First-principles data

r2SCAN gives Zr2Al3C4 (zirconium aluminum carbide) (P63/mmc) an incompressibility of 201 GPa. As measured, Zr2Al3C4 (P63mc) has a bulk modulus of 195 GPa (ceramic).
r2SCAN+rVV10 predicts that CsTaWO5F2 (Cm) has a ΔHf of -2.91 eV/atom.
G0W0 with spin-orbit coupling gives Cs2Te2 (Pbam) a calculated band-gap energy of 2.49 eV.
r2SCAN gives Mg18Ni8CdInSb8Te12 (Pm) a volume of 22.7 Å^3/atom.
r2SCAN+rVV10 predicts that the (10-14) surface of B2SO6 (R32) has a surface energy of 0.12 J/m^2.
r2SCAN gives Li15CrO8 (lithium chromium oxide) (Cm) a D_calc of 2.44 g/cc, an E_hull (compound itself excluded from the hull) of 224 meV/atom and a cohesive energy per atom of 3.81 eV/atom.
r2SCAN gives a (100) slab of BiMg4Se2I (I-4) a surface energy of 0.49 J/m^2.
r2SCAN predicts that Tl2CeO3 (thallium cerium oxide) (C2/m) has a calculated minimum vertical gap between the valence and conduction bands of 1.34 eV.
rev-vdW-DF2 gives TiTa4Mo3Te (P4/nmm) a D_calc of 12.30 g/cc, an E_hull (compound itself excluded from the hull) of 58 meV/atom and a density of states at the Fermi level of 0.63 per eV per atom.
r2SCAN predicts that a (100) slab of ordered Mg0.75Cd0.25Te (P-4m2) has a surface energy of 0.36 J/m^2.
r2SCAN predicts that La2Sb2O7Cl2 (C2/m) has a ΔHf of -2.40 eV/atom.
PBEsol gives La3Y3IrGa2 (P-62m) a ΔHf of -0.48 eV/atom.
r2SCAN predicts that a (112) slab of Zn3Al6SiP4Se8 (I-4) has a surface energy of 0.76 J/m^2.
r2SCAN gives Be2GaPN4 (Pc) an elastic shear modulus of 164 GPa and a Young's modulus E of 394 GPa.
r2SCAN+rVV10 predicts that BaIr4Bi12 (Im-3) (remark: metallic, and in good metals electrons carry most of the heat) has a Debye velocity vD of 2.01 km s⁻¹, a maximum sound velocity over all directions of 3.71 km s⁻¹, a speed of the slowest acoustic mode in its slowest direction of 1.58 km s⁻¹, a longitudinal acoustic impedance of the polycrystalline aggregate of 41.1 MRayl and a minimum lattice thermal conductivity at 300 K (Cahill model) of 0.42 W/(m K).
r2SCAN predicts that the Pt-Al compound PtAl (P63/mmc) has a D_calc of 11.10 g/cc, an E_hull (compound itself excluded from the hull) of 155 meV/atom, a cohesive energy per atom of 5.59 eV/atom and a density of states at the Fermi level of 0.22 per eV per atom. In the lab, PtAl (P213) shows a density of 12.8 g/cm³ (X-ray).
r2SCAN gives the (0001) surface of V2SiSe2 (P-3m1) a workfunction of 5.20 eV.
r2SCAN predicts that BaSr2La9Cu6N12 (Amm2) has a ΔHf of -1.05 eV/atom.
r2SCAN gives CoB (I41/amd) a D_calc of 7.55 g/cc, an E_hull (compound itself excluded from the hull) of 36 meV/atom, a cohesive energy per atom of 5.71 eV/atom and a density of states at the Fermi level of 0.38 per eV per atom. Experiment gives CoB (orthorhombic, Pnma) a density of 7.32 g/cm³.
r2SCAN gives Ba2PbTiO6 (barium lead titanium oxide) (Cm) a ΔHf of -2.64 eV/atom.
r2SCAN gives a (0001) slab of NaLuPt6Ag2B2 (R3m) a r²SCAN ΔE_ads(H) of -0.32 eV, a r²SCAN ΔE_ads(S) of -1.18 eV and an E_ads(H) − E_ads(S) (r2SCAN) of 0.86 eV.
r2SCAN predicts that CaTa2O6 (calcium metatantalate) (Pbcn) has an ion-clamped dielectric constant of 4.05, a frequency of the lowest Γ-point optical mode of 48 cm^-1 and a maximum zone-center phonon frequency with LO-TO splitting of 905 cm^-1.
r2SCAN+U predicts that spinel nickel germanate has an elastic shear modulus of 91 GPa and a Young's modulus E of 239 GPa.
r2SCAN gives K2Nb5O8 (P4/mmm) a net magnetization of 0.00 μ_B/atom.
r2SCAN gives Na3Y4AgSe6S2 (R-3m) an incompressibility of 48 GPa.
r2SCAN predicts that a (010) slab of Ag2ZnSiO4 (Pc) has an IP of 5.68 eV.
HSEsol gives Ca3Hf2O7 (calcium hafnium oxide) (Cmc21) a calculated minimum vertical gap between the valence and conduction bands of 6.22 eV and a D_calc of 6.26 g/cc.
r2SCAN+U gives TiSnVO6 (titanium tin vanadium oxide) (P42nm) a largest atom-resolved magnetic moment of 0.82 μ_B, a saturation magnetic polarisation Js of 0.00 T and an E(lowest non-FM order) − E(FM) of -3 meV per magnetic atom.
r2SCAN gives a (110) slab of Ag2BeSnS4 (silver beryllium tin sulfide) (I-42m) (remark: may be polar) a surface energy of 0.49 J/m^2.
PBEsol gives a (20-21) slab of CaNi3B2 (calcium nickel boride) (P6/mmm) (no spin) a workfunction of 3.63 eV.
HSE06 predicts that Mg2TeSe (I-42d) has a calculated minimum vertical gap between the valence and conduction bands of 3.27 eV.
r2SCAN predicts that Sr2LaW2N6 (strontium lanthanum tungsten nitride) (I4/mmm) has an elastic shear modulus of 84 GPa and a Young's modulus E of 213 GPa.